{"formula": "amorphous InGaZnO4 (cooled at 3 K/ps)", "case": "O atom (bonded to 3 Ga; 3.20 Å from the defect) at an O vacancy (charge 0; the missing O was bonded to 2 In and 1 Zn; nearest metals In at 1.8 Å, In at 1.9 Å, Zn at 2.0 Å, Ga at 3.0 Å and Zn at 3.4 Å)", "xc": "r2SCAN", "remark": "such values missed their lab check; a learned potential made the glass", "oxygen-17 quadrupolar coupling C_Q [MHz]": 6.03, "quadrupolar asymmetry parameter ηQ": 0.49}
{"formula": "In₄Sr", "sg": "C2/m", "case": "r2SCAN-relaxed structure, b < c < a", "xc": "PBEsol + Boltzmann transport with a constant relaxation time", "remark": "the same calculation in r2SCAN missed its lab check on Hall coefficients for a constant mean free path; the mean Hall coefficient's sign depends on the scattering that is assumed; so anisotropic that a polycrystal's value can lie far from the mean", "ordinary Hall effect (OHE) coefficient averaged over orientations at 295 K (weak field, negative for electrons) [×10⁻¹⁰ m³/C]": 1.38}
{"formula": "gas-phase EI fragmentation PbCl₃ + e⁻ → [PbCl₂]⁺ + Cl + 2e⁻", "xc": "B2GP-PLYP-D3(BJ)//ωB97X-D3(BJ)", "remark": "not checked against measurements", "thermochemical threshold at 0 K [eV]": 10.94}
{"formula": "the gas-phase dissociative electron attachment e⁻ + BOI → BI + O⁻", "xc": "ωB97M-V//ωB97X-D3(BJ)", "remark": "not checked against measurements", "thermochemical threshold at 0 K [eV]": 7.07}
{"formula": "an adlayer of HCOO on Pt(111)", "case": "1.29 nm² cell", "xc": "rev-vdW-DF2", "work function of the adsorbate-covered surface at 4.7 per nm² [eV]": 4.47, "adsorbate Bader charge, averaged over the adlayer, at 4.7 adsorbates/nm² [e]": -0.43, "work function of the adsorbate-covered surface at 6.2 per nm² [eV]": 4.16, "adsorbate Bader charge, averaged over the adlayer, at 6.2 adsorbates/nm² [e]": -0.43, "work function of the adsorbate-covered surface at 7.0 per nm² [eV]": 4.03, "adsorbate Bader charge, averaged over the adlayer, at 7.0 adsorbates/nm² [e]": -0.43}
{"formula": "acid-hydrolytic rupture of the Si–N linkage of Si(OH)₃-NHSiH₃ (a molecular model of silicon nitride) by H₃O⁺ in aqueous media", "case": "3 additional explicit water molecules, 1 M etchant, associative pathway, not the lowest path found", "xc": "ωB97M-V/SMD//B3LYP-D4", "remark": "this method missed its lab check; ωB97M-V's Si-N barriers are far below those from measured etch rates", "ΔG‡ at 25 °C (maximum rise in G from the reactants or any prior minimum) [kJ mol⁻¹]": 45.0}
{"formula": "gas-phase reaction Si(CH3)3(N(CH3)2) + HOSiH2OSiH2OH → Si(CH3)3(OSiH2OSiH2OH) + HN(CH3)2", "case": "second reactant: a molecular model of a pair of neighbouring silanols; surface modeled: silica", "xc": "r²SCAN-D4//ωB97X-D3(BJ)", "remark": "not checked against measurements", "enthalpy change of the reaction at 298 K [kJ mol⁻¹]": -74.1}
{"formula": "β-Si₃N₄(0001) substrate with reactive-site densities of 6.0 NH₂/nm² and 6.0 NH/nm²", "case": "reaction N-H* + AlMe2Cl → N-AlMeCl* + CH4 (first ligand exchange), slab model with a 1.50 nm² lateral cell", "xc": "RPBE//r²SCAN+rVV10", "remark": "r2SCAN+rVV10 missed its lab check on barriers", "activation energy from the adsorbed state [eV]": 1.38, "ETS relative to separated reactants [eV]": 0.57, "barrier for the back reaction of the adsorbed products [eV]": 1.30}
{"formula": "bare W(110)", "case": "N atom (bonded to 4 W of the surface) of adsorbed atomic N, coverage 0.88 per nm²", "xc": "r²SCAN+rVV10", "minimum adsorbate–substrate bond length d(N–W) [Å]": 1.95, "d_max(N–W_surf) [Å]": 2.48, "height relative to the topmost heavy atom of the surface before adsorption [Å]": 1.1}
{"formula": "Σ19 (331)[1-10] symmetric tilt grain boundary in diamond-cubic C", "xc": "PBEsol", "remark": "from thin grains and few k-points, so it can be tenths of an eV off", "highest occupied eigenvalue relative to the bulk VBM [eV]": -0.13, "lowest empty level relative to the bottom of the bulk conduction band [eV]": -0.44}
{"formula": "gas-phase dissociative electron attachment e⁻ + mmp → CH3OCH2C(CH3)2⁻ (as loosely held pieces) + O", "case": "parent molecule: 1-methoxy-2-methyl-2-propoxyl radical", "xc": "PBE0-D3(BJ)//ωB97X-D3(BJ)", "remark": "not checked against measurements", "thermochemical threshold at 0 K [eV]": 3.01}
{"formula": "bare m-HfO₂(1̄11) surface", "case": "surface Hf atom (bonded to 6 O, and to N of the adsorbate; 1.1 Å below the adsorbate-free surface's top heavy atom) beside intact adsorbed aniline, at a coverage of 0.76/nm²", "xc": "PBEsol ΔSCF on r²SCAN+rVV10 geometries", "remark": "its lab check passed, but had no case like this; less sure for a transition metal in a compound", "Hf 4f7/2 chemical shift referenced to the substrate's own Hf 4f7/2 line [eV]": 0.14}
{"formula": "amorphous In-Ga oxide (In:Ga = 1:1)", "case": "In atom (bonded to 6 O; 2.85 Å from the defect) at an O vacancy holding one H (charge +1; as H on metal; the missing O was bonded to 2 In and 2 Ga; nearest metals In at 2.2 Å, Ga at 2.4 Å, Ga at 2.4 Å, In at 2.8 Å and Ga at 3.4 Å)", "xc": "r2SCAN", "remark": "such values missed their lab check, which had only other elements; a learned potential made the glass", "quadrupole coupling constant C_Q of ¹¹⁵In [MHz]": -299, "quadrupolar asymmetry parameter ηQ": 0.48}
{"formula": "gas-phase reaction Zr(tBu)Cl3 → ZrCl3 + tBu", "xc": "PBE0-D3(BJ)", "remark": "not checked against measurements", "bond dissociation energy at 298 K (as an enthalpy) [kJ mol⁻¹]": 244.3, "ΔrS(298 K, 1 bar) [J/(mol K)]": 185}
{"formula": "OH⁻ attack on a GeH(SiH₃)(OH)-SiH₃ cluster representing SiGe with Ge–Si bond rupture in aqueous medium", "case": "3 extra explicit H2O, [etchant] = 1 M, associative pathway", "xc": "r²SCAN-D4/SMD//B3LYP-D4", "remark": "this method missed its lab check; ωB97M-V's barriers for Ge and SiGe are far above those from measured etch rates", "ΔG‡ at 25 °C (maximum rise in G from the reactants or any prior minimum) [kJ mol⁻¹]": 83.0, "log10 of the reaction rate per bond in 1/s from the Eyring equation at 25 °C with 1 M etchant": -1.8}
{"formula": "decomposition SiClI₃* → SiI₃* + Cl* over Ni-terminated δ-Ni₂Si(100), indexed with b < a < c", "xc": "harmonic transition-state theory on optB88-vdW//rev-vdW-DF2", "remark": "the same calculation in rev-vdW-DF2 missed its lab check on barriers; DFT didn't follow the whole path", "log10 kf(200 °C) in s⁻¹": 10.9, "log10 kf(300 °C) in s⁻¹": 11.2, "log10 kf(400 °C) in s⁻¹": 11.3, "log10 of the reverse reaction rate per site in s⁻¹ at unit coverages and 300 °C": -0.5, "log10 of the reactive sticking coefficient at 300 °C": 0.0}
{"formula": "Hf-doped β-Ga₂O₃ (C2/m, 4.17% of Ga sites substituted, 1.6×10²¹ cm⁻³)", "case": "neutral dopants periodically arranged on Cs sites with 6-fold oxygen coordination, undoped lattice constants from r2SCAN, SOC omitted", "xc": "LAK on r²SCAN geometries", "remark": "not checked against measurements", "number of free electrons per dopant atom": 1}
{"formula": "In-Ga-Zn oxide (amorphous, 5:1:3 metal atomic ratio)", "case": "O atom (bonded to 2 In and 2 Zn; 2.91 Å from the defect) at an O vacancy holding one H (charge +1; as H on metal; the missing O was bonded to 3 In and 1 Zn; nearest metals In at 2.0 Å, In at 2.4 Å, In at 2.5 Å, Zn at 2.9 Å and In at 3.4 Å)", "xc": "HSE06 on r²SCAN geometries", "remark": "such values missed their lab check; a learned potential made the glass; the structure isn't a minimum in HSE06", "oxygen-17 quadrupolar coupling C_Q [MHz]": 2.82}
{"formula": "the gas-phase reaction Si(OCH3)3(CH2CH2CH3) + Si(OH)2(OSiH3)2 → Si(OCH3)2(CH2CH2CH3)(OSi(OH)(OSiH3)2) + CH3OH", "case": "second reactant: a molecular model of a geminal silanol; surface modeled: silica", "xc": "transition-state theory with Eckart tunneling on r²SCAN-D4//ωB97X-D3(BJ)", "remark": "not checked against measurements", "log₁₀ of the second-order rate constant (cm³ molecule⁻¹ s⁻¹) in the infinite-pressure limit at 100 °C": -26.3, "log₁₀ of the second-order rate constant (cm³ molecule⁻¹ s⁻¹) in the infinite-pressure limit at 200 °C": -24.7, "log₁₀ of the second-order rate constant (cm³ molecule⁻¹ s⁻¹) in the infinite-pressure limit at 300 °C": -23.5, "log₁₀ of the second-order rate constant (cm³ molecule⁻¹ s⁻¹) in the infinite-pressure limit at 400 °C": -22.7}
{"formula": "amorphous Ga-Zn oxide (Ga:Zn = 1:1)", "case": "Ga atom (bonded to 4 O; 3.80 Å from the defect) at interstitial H (charge +1; as a hydroxyl; nearest metals Ga at 2.4 Å, Ga at 2.4 Å, Ga at 2.9 Å, Ga at 3.1 Å and Ga at 3.7 Å)", "xc": "HSE06 on r²SCAN geometries", "remark": "such values missed their lab check; a learned potential made the glass", "⁷¹Ga quadrupole coupling constant (C_Q) [MHz]": 12.6}
{"formula": "α-cristobalite SiO2(101) with 4.9 single silanols per nm²", "case": "N atom (in C4H13N2Si; bonded to 2 C and Si; accepting an H bond from O) of the adsorbed product of the step O-H* + SiH(NMe2)3 → O-SiH(NMe2)2* + HNMe2, coverage 0.61 per nm²", "xc": "PBEsol ΔSCF on r²SCAN+rVV10 geometries", "remark": "its lab check passed, but had no case like this; the product may have lower forms", "N 1s XPS binding energy referred to the vacuum level of the surface before adsorption and calibrated to a single measured peak [eV]": 404.62}
{"formula": "In-Ga-Zn oxide (amorphous, 2:1:3 metal atomic ratio)", "case": "In atom (bonded to 6 O; 3.40 Å from the defect) at interstitial H (charge -1; as H on metal; nearest metals In at 1.7 Å, Ga at 2.6 Å, Zn at 2.7 Å, Ga at 2.8 Å and Zn at 3.1 Å)", "xc": "HSE06 on r²SCAN geometries", "remark": "such values missed their lab check, which had only other elements; a learned potential made the glass; usually not the lowest form at this charge; includes a lasting rearrangement of the glass", "quadrupole coupling constant C_Q of ¹¹⁵In [MHz]": 202}
{"formula": "gas-phase dissociative ionization e⁻ + SeHMe → SeMe + H⁺ + 2 e⁻", "xc": "ωB97M-V//ωB97X-D3(BJ)", "remark": "not checked against measurements", "thermochemical threshold at 0 K [eV]": 16.58}
{"formula": "zirconium–technetium neutral-atom pair in isolation", "case": "lowest-energy electronic solution found, classical scattering integral over the repulsive part of the pair potential, Tc impact on Zr at rest, energy as E_lab", "xc": "scalar-relativistic r²SCAN", "remark": "not checked against measurements", "nuclear stopping cross section at 207 eV [eV Å²]": 453, "nuclear stopping cross section at 622 eV [eV Å²]": 923, "nuclear stopping cross section at 2073 eV [eV Å²]": 1780, "nuclear stopping cross section at 6220 eV [eV Å²]": 2810}
{"formula": "the gas-phase reaction W(iBu)F5 → WF5 + iBu", "xc": "CCSD(T)//PBE0-D3(BJ)", "bond dissociation energy at 298 K (as an enthalpy) [kJ mol⁻¹]": 194.8}
{"formula": "the aqueous cleavage of the Ga-As bond of Ga(OH)2(H2O)-AsH2 (a cluster model of GaAs) by H3PO4", "case": "6 further explicit waters, etchant at 1 mol/L, a path on which the metal first binds the new group", "xc": "ωB97M-V/C-PCM//B3LYP-D4", "remark": "this method missed its lab check; in ωB97M-V/SMD it lies below a neighboring minimum, so is no barrier from that side; the vibrations don't confirm a saddle; includes the metal's uptake of water; the metal may hold too few waters", "free energy at 25 °C of the third activated complex (cleavage of the Ga-As bond) with the separated reactants taken as zero [kJ mol⁻¹]": -16.1}
{"formula": "NiCl₂(s)", "sg": "R-3m", "case": "etch reaction NiCl2(s) + CH3OH(g) → NiCl(OCH3)(g) + HCl(g)", "xc": "HSE06-D3(BJ)//r²SCAN+rVV10", "remark": "only r2SCAN+rVV10 has a lab check's verdict", "total reaction energy per atom removed [eV]": 3.26}
{"formula": "amorphous indium-zinc oxide (1:5 In:Zn)", "case": "Zn atom (neighbours O at 1.93, 1.94, 2.04 and 2.10 Å; nearest metal Zn at 2.79 Å), quenched structure 2, no defects", "xc": "r²SCAN ΔSCF", "remark": "not checked against measurements; a learned potential made the glass", "Zn 2p core-level shift (CLS) from the mean Zn binding energy in the pristine film [eV]": 0.03}
{"formula": "the reaction H2* + Cl* → HCl* + H* on Rh(111) precovered with 4.0 Cl per nm²", "case": "1.01 nm² cell", "xc": "optB88-vdW//rev-vdW-DF2", "remark": "the same calculation in rev-vdW-DF2 missed its lab check on clean surfaces' barriers; a stray imaginary mode, so a lower structure may lie near; DFT didn't follow the whole path; the clean surface's value is doubtful; it binds differently on the clean surface; the top lies below the separated reactants or products", "change in transition-state energy from the clean surface, with both energies relative to the gas [eV]": -0.64}
{"formula": "Si-rich antiphase boundary on (0 0 1) with displacement vector 1/3[0 0 -1] in C11b WSi2", "xc": "r2SCAN", "excess volume per area (against the perfect crystal with as many atoms) [Å]": -0.01, "minimum Si-Si distance [Å]": 2.54, "d_min(Si-W) [Å]": 2.58, "minimum W-W distance [Å]": 3.21}
{"formula": "ζ-niobium pentoxide", "case": "In-on-Nb substitution (In(Nb))", "xc": "DD-RSH-CAM", "remark": "a further charge may be stable", "highest stable charge state [e]": 0.00, "lowest stable charge state [e]": -2}
{"formula": "rhombohedral yttrium oxyfluoride", "sg": "R3̄m", "case": "As-on-Y substitution (As(Y))", "xc": "DD-RSH-CAM", "highest stable charge state [e]": 2, "lowest stable charge state [e]": -2}